According to RPBE//r2SCAN+rVV10, the removal of one surface atom as H2O(g) on initially bare a-Al2O3 with 5.4 HCl adsorbed per nm² (surface area of 1.11 nm² per cell) (remark: not checked against measurements; a rebuilt layer, which a real surface needn't reach; an upper bound; one patch of a glass that a learned potential made) has a ΔE_removal at the most favorable site found, with any ligands drawn from the surface of 0.68 eV.

According to r2SCAN+rVV10, the removal of one surface atom as Mo(g) on initially clean Mo(110) after adsorption of 10.7 N atoms per nm² (surface area of 0.84 nm² per cell) (remark: not checked against measurements; a rebuilt layer, which a real surface needn't reach; an upper bound) has a ΔE_removal at the most favorable site found, with any ligands drawn from the surface of 5.84 eV.

According to r2SCAN+rVV10, the removal of one surface atom as Cu(g) on initially clean Cu(100) after adsorption of 1.0 N atoms per nm² (surface area of 1.01 nm² per cell) (remark: not checked against measurements; an upper bound) has a ΔE_removal at the most favorable site found, with any ligands drawn from the surface of 5.03 eV.

At the RPBE//r2SCAN+rVV10 level, the removal of one surface atom as TiF4(g) on initially bare (110) surface of rutile TiO2 after exchanging 3.5 oxygen atoms per square nanometer for 2 fluorine atoms apiece (surface area of 1.15 nm² per cell) (remark: not checked against measurements; an upper bound; sensitive to the slab's thickness) shows a ΔE_removal at the most favorable site found, with any ligands drawn from the surface of 1.03 eV.

According to RPBE//r2SCAN+rVV10, the removal of one surface atom as GeF4(g) on initially bare Ge(100), with buckled dimers (p(2×2)), after adsorbing 6.3 HF per nm² (1.28 nm² cell) (remark: not checked against measurements; a rebuilt layer, which a real surface needn't reach; an upper bound) has a ΔE_removal at the most favorable site found, with any ligands drawn from the surface of 1.82 eV.

According to r2SCAN+rVV10, the removal of one surface atom as GeCl(g) on 2×1-reconstructed Si0.5Ge0.5(100) surface, one Cl per dimer atom (surface area of 1.23 nm² per cell) (remark: not checked against measurements; an upper bound; one random arrangement of the alloy) has a ΔE_removal at the most favorable site found, with any ligands drawn from the surface of 5.09 eV.

According to RPBE//r2SCAN+rVV10, the removal of one surface atom as HfCl4(g) on amorphous HfO2 after Cl-for-OH substitution at 5.0 nm⁻², from an initial OH coverage of 6.7 nm⁻² (surface area of 1.20 nm² per cell) (remark: not checked against measurements; a rebuilt layer, which a real surface needn't reach; an upper bound; one patch of a glass that a learned potential made) has a ΔE_removal at the most favorable site found, with any ligands drawn from the surface of 3.20 eV.

At the r2SCAN+rVV10 level, the removal of one surface atom as NiO(g) on NiAl(110) + 13.0 O/nm² (adsorbed on the bare surface) (surface area of 0.92 nm² per cell) (remark: not checked against measurements; a rebuilt layer, which a real surface needn't reach; an upper bound; r2SCAN+rVV10's magnetism here may be an artefact) shows a ΔE_removal at the most favorable site found, with any ligands drawn from the surface of 7.48 eV.

At the HSE06//r2SCAN+rVV10 level, the removal of one surface atom as SiBr3(g) on initially clean Si(100)-p(2×2) with buckled dimers after adsorption of 8.5 Br atoms per nm² (surface area of 1.18 nm² per cell) (remark: not checked against measurements; a rebuilt layer, which a real surface needn't reach; an upper bound) shows a ΔE_removal at the most favorable site found, with any ligands drawn from the surface of 1.71 eV.

At the rev-vdW-DF2//r2SCAN+rVV10 level, the removal of one surface atom as InF3(g) on surface-fluorinated bixbyite In2O3(111) (3.4 × 10¹⁴ bridging F/cm²) after HF uptake of 3.4 × 10¹⁴ cm⁻² (surface area of 1.78 nm² per cell) (remark: not checked against measurements; a rebuilt layer, which a real surface needn't reach; an upper bound) shows a ΔE_removal at the most favorable site found, with any ligands drawn from the surface of 3.93 eV.

According to r2SCAN+rVV10, the removal of one surface atom as SiCl4(g) on rearranged NH2- and NH-terminated amorphous Si3N4 surface at an adsorbed HCl coverage of 6.9 nm⁻² (surface area of 1.16 nm² per cell) (remark: not checked against measurements; a rebuilt layer, which a real surface needn't reach; an upper bound; one patch of a glass that a learned potential made) has a ΔE_removal at the most favorable site found, with any ligands drawn from the surface of 4.22 eV.

According to rev-vdW-DF2//r2SCAN+rVV10, the removal of one surface atom as H2O(g) on hydroxylated α-quartz SiO2(0001) (9.7 geminal silanols/nm²) after adsorption of 5.6 HF/nm² (surface area of 1.44 nm² per cell) (remark: not checked against measurements; an upper bound) has a ΔE_removal at the most favorable site found, with any ligands drawn from the surface of 0.63 eV.

According to r2SCAN+rVV10, the removal of one surface atom as TiF2(g) on TiN(111), with a full layer of O in the places of the next N, after adsorbing 6.5 F per nm² (surface area of 0.93 nm² per cell) (remark: not checked against measurements; a rebuilt layer, which a real surface needn't reach; an upper bound) has a ΔE_removal at the most favorable site found, with any ligands drawn from the surface of 5.65 eV.

According to r2SCAN+rVV10, the removal of one surface atom as IrF4(g) on initially bare Ir(111), after adsorbing 5.2 F per nm² (0.76 nm² cell) (remark: not checked against measurements; an upper bound) has a ΔE_removal at the most favorable site found, with any ligands drawn from the surface of 5.75 eV.

According to HSE06//r2SCAN+rVV10, the removal of one surface atom as H2O(g) on hydroxylated monoclinic ZrO2(-111), with 4.5 bridging OH per nm², after adsorbing 1.5 HCl per nm² (1.33 nm² cell) (remark: not checked against measurements; a rebuilt layer, which a real surface needn't reach; an upper bound) has a ΔE_removal at the most favorable site found, with any ligands drawn from the surface of 1.03 eV.

At the rev-vdW-DF2//r2SCAN+rVV10 level, the removal of one surface atom as PtCl4(g) on initially bare Pt(111), after adsorbing 7.5 Cl per nm² (0.80 nm² cell) (remark: not checked against measurements; an upper bound) shows a ΔE_removal at the most favorable site found, with any ligands drawn from the surface of 5.12 eV.

At the RPBE//r2SCAN+rVV10 level, the removal of one surface atom as Al(g) on initially bare Al(110), after adsorbing 8.9 N per nm² (0.90 nm² cell) (remark: not checked against measurements; a rebuilt layer, which a real surface needn't reach; an upper bound) shows a ΔE_removal at the most favorable site found, with any ligands drawn from the surface of 3.36 eV.

At the RPBE//r2SCAN+rVV10 level, the removal of one surface atom as AgI(g) on initially bare Ag(111), after adsorbing 3.5 I per nm² (0.86 nm² cell) (remark: not checked against measurements; an upper bound) shows a ΔE_removal at the most favorable site found, with any ligands drawn from the surface of 1.92 eV.

At the RPBE//r2SCAN+rVV10 level, the removal of one surface atom as SiBr4(g) on NiSi(010) (Pnma, b < a and b < c) with 7.1 Br atoms per nm² adsorbed on the clean surface (surface area of 1.13 nm² per cell) (remark: not checked against measurements; a rebuilt layer, which a real surface needn't reach; an upper bound; the starting surface has a lower form) shows a ΔE_removal at the most favorable site found, with any ligands drawn from the surface of 0.50 eV.

At the HSE06//r2SCAN+rVV10 level, the removal of one surface atom as AlF3(g) on AlN(0001) surface with 3/4 ML NH2 and 1/4 ML NH3 atop Al, after substitution of F for 6.0 NH2 per nm² (surface area of 1.00 nm² per cell) (remark: not checked against measurements; an upper bound; the polar slab has an unscreened field) shows a ΔE_removal at the most favorable site found, with any ligands drawn from the surface of 7.69 eV.

According to RPBE//r2SCAN+rVV10, the removal of one surface atom as CCl4(g) on (0001)-oriented 4H-SiC bearing a single OH on every first-layer Si, following ligand exchange of OH for Cl at an areal density of 6.1 × 10¹⁴ cm⁻² (surface area of 0.98 nm² per cell) (remark: not checked against measurements; an upper bound; on the hexagonally stacked one of this polytype's two terraces; the starting surface has a lower form) has a ΔE_removal at the most favorable site found, with any ligands drawn from the surface of 10.57 eV.